Simulation summary

According to HSE06, the Ga–vacancy complex (Ga_Al–V_O) in theta-aluminum(III) oxide (C2/m) (charge +1, spin 1/2, on the Al site with 4 O at a mean 1.77 Å and the O site with 3 Al at a mean 1.83 Å, about Cs symmetry, nucleus: O with 1 Ga at 1.87 Å and 3 Al at 1.92 to 1.97 Å, 1.87 Å from the atom with the most spin) (remark: this charge is never the stable one) has a smallest-magnitude principal value of the ¹⁷O hyperfine tensor of -14.5 MHz, a principal component of A(¹⁷O) with the second-largest magnitude of -14.6 MHz, a ¹⁷O principal hyperfine coupling constant (largest in magnitude) of -32.9 MHz and a core-polarization contribution to the ¹⁷O isotropic hyperfine coupling constant of 4.54 MHz.